## B2 PdAl, Sn_{Pd} defect, Sn doping level: 6.25%
DFT-HSE06 results
D(E) averaged from about 0.4 eV below to about 0.4 eV above E_F: 0.235 states/eV per atom

## Sc3Ru2In3 (P31m), neutral Sc vacancy, 24-atom cell
optPBE-vdW results
D(E) averaged from about 0.4 eV below to about 0.4 eV above E_F: 0.746 states/eV per atom

## HfTi5N4 (P-1), S substituting for N (next to 1 Hf and 5 Ti), 1 in 12
GAM results
D(E) averaged from about 0.4 eV below to about 0.4 eV above E_F: 0.610 states/eV per atom

## Hf5Mo5Ge6 (P321, trigonal), neutral V_{Hf} defect (15-fold site), 32-site supercell
DFT-PBEsol results
D(E) averaged from about 0.4 eV below to about 0.4 eV above E_F: 0.622 states/eV per atom

## YPtSi (Pnma, orthorhombic), neutral Y_{i} defect, 24-site supercell
DFT (LDA) results
D(E) averaged from about 0.4 eV below to about 0.4 eV above E_F: 0.423 states/eV per atom

## NiSi (Pmmn, orthorhombic)
DFT-r2SCAN results
D(E) averaged from about 0.4 eV below to about 0.4 eV above E_F: 0.258 states/eV per atom

## Ta2Mo5 (R-3m, rhombohedral), neutral V_{Mo} defect (next to 10 Mo and 4 Ta), 28-site supercell
r2SCAN+SOC results
D(E) averaged from about 0.4 eV below to about 0.4 eV above E_F: 0.575 states/eV per atom

## Ba2Ga3Si (P-6m2, hexagonal)
PBEsol+D3 results
D(E) averaged from about 0.4 eV below to about 0.4 eV above E_F: 0.587 states/eV per atom

## ZrTaSe2Te2 (P-3m1, trigonal), Nb_{Ta} defect, Nb doping level: 25%
optB88-vdW results
D(E) averaged from about 0.4 eV below to about 0.4 eV above E_F: 0.404 states/eV per atom

## NpSbSe (P4/nmm), Br substituting for Se, 1 in 8
DFT-PBEsol results
D(E) averaged from about 0.4 eV below to about 0.4 eV above E_F: 2.080 states/eV per atom
spin polarization ratio near the Fermi energy: 89.17 %
total spin moment m_s of the cell: 31.19 μ_B
largest local spin magnetic moment μ_spin: 3.627 μ_B

## LaHg2Zn (Fm-3m, cubic)
DFT-r2SCAN results
D(E) averaged from about 0.4 eV below to about 0.4 eV above E_F: 0.399 states/eV per atom

## HfZrCTe (P-3m1, trigonal), Ti_{Hf} defect, 1 out of 8
DFT-r2SCAN results
D(E) averaged from about 0.4 eV below to about 0.4 eV above E_F: 0.264 states/eV per atom

## TaNi5 (Cmmm, orthorhombic), Ti_{Ta} defect, 1 out of 6
BEEF-vdW results
D(E) averaged from about 0.4 eV below to about 0.4 eV above E_F: 0.911 states/eV per atom

## Sc2SbBi (Pbcm, orthorhombic)
DFT-HSE06 results
D(E) averaged from about 0.4 eV below to about 0.4 eV above E_F: 0.163 states/eV per atom

## Ba5Ca (Amm2), neutral Ca vacancy, 36-atom cell
HSE12 results
D(E) averaged from about 0.4 eV below to about 0.4 eV above E_F: 1.232 states/eV per atom

## WTi7Si5Ge3 (Pm, monoclinic), neutral V_{Ge} defect (next to 2 Ge, 2 Si, 7 Ti and 1 W), 32-site supercell
HISS results
D(E) averaged from about 0.4 eV below to about 0.4 eV above E_F: 0.436 states/eV per atom

## RuRhPt2Al4 (P4mm, tetragonal)
DFT (LDA) results
D(E) averaged from about 0.4 eV below to about 0.4 eV above E_F: 0.294 states/eV per atom

## TiV13Co2 (Cm, monoclinic), far configuration
optB88-vdW results
D(E) averaged from about 0.4 eV below to about 0.4 eV above E_F: 1.340 states/eV per atom

## ZrVMn4 (F-43m, cubic)
DFT-r2SCAN results
remark: doubtful
D(E) averaged from about 0.4 eV below to about 0.4 eV above E_F: 0.810 states/eV per atom
spin polarization ratio near the Fermi energy: 25.54 %
largest local spin magnetic moment μ_spin: 1.927 μ_B

## Mg5Ag6Al (C2/m, monoclinic)
DFT-HSE06 results
D(E) averaged from about 0.4 eV below to about 0.4 eV above E_F: 0.233 states/eV per atom

## Zr2NiAu3Al2 (P3m1, trigonal), Ti_{Zr} defect (next to 6 Al, 7 Au and 1 Ni), Ti doping level: 12.5%
BEEF-vdW results
D(E) averaged from about 0.4 eV below to about 0.4 eV above E_F: 0.532 states/eV per atom

## Ba2Ta15O32 (R-3, rhombohedral)
DFT-PBEsol results
D(E) averaged from about 0.4 eV below to about 0.4 eV above E_F: 0.198 states/eV per atom
Voigt–Reuss–Hill shear modulus: 72.17 GPa
Hill Young's modulus E_H: 183.9 GPa
C11: 247.2 GPa
C12: 77.45 GPa
C13: 97.21 GPa

## HfRh2Ga (I4/mmm, tetragonal)
r2SCAN+SOC results
D(E) averaged from about 0.4 eV below to about 0.4 eV above E_F: 0.275 states/eV per atom

## PtPdCu6 (P4/mmm, tetragonal), neutral V_{Pd} defect, 32-site supercell
DFT-HSE06 results
D(E) averaged from about 0.4 eV below to about 0.4 eV above E_F: 0.242 states/eV per atom

## TiMo2NbTe4Se4 (Pm, monoclinic)
r2SCAN+rVV10 results
D(E) averaged from about 0.4 eV below to about 0.4 eV above E_F: 0.590 states/eV per atom
ΔE_mix vs. Pmm2 TiMo2NbSe8 and Pmm2 TiMo2NbTe8: 3.999 meV atom⁻¹

## Ca2Mg25Sc18Ru9 (Cm, monoclinic), dopants on nearby sites
DFT-HSE06 results
D(E) averaged from about 0.4 eV below to about 0.4 eV above E_F: 0.347 states/eV per atom

## CaAgGa3 (Fmm2, orthorhombic)
DFT (LDA) results
D(E) averaged from about 0.4 eV below to about 0.4 eV above E_F: 0.346 states/eV per atom

## AuCu4Mg4 (I4/mmm, tetragonal)
DFT-PBEsol results
D(E) averaged from about 0.4 eV below to about 0.4 eV above E_F: 0.306 states/eV per atom

## Sc7In (Fm-3m, cubic), Lu_{Sc} defect (next to 2 In and 10 Sc), 1 out of 28
DFT-HSE06 results
remark: doubtful: the average over energy may be far from the value at the Fermi level itself, and can even change the other way
D(E) averaged from about 0.4 eV below to about 0.4 eV above E_F: 0.946 states/eV per atom

## Ta6CrRu (I4/mmm, tetragonal)
mBEEF results
D(E) averaged from about 0.4 eV below to about 0.4 eV above E_F: 0.711 states/eV per atom

## LaRhGa6 (P4/mmm, tetragonal), neutral V_{Rh} defect, 32-site supercell
r2SCAN+SOC results
D(E) averaged from about 0.4 eV below to about 0.4 eV above E_F: 0.320 states/eV per atom

## Pt5S3Se5Te2 (P3m1, trigonal), Bi_{Se} defect (site 5 of 5), Bi doping level: 20%
HSE12s results
D(E) averaged from about 0.4 eV below to about 0.4 eV above E_F: 0.191 states/eV per atom